Simulation summary

We ran r2SCAN+rVV10 on Ca₄DyO₁₀B₃ (Cm) and found that its V/N is 12 Å3/atom.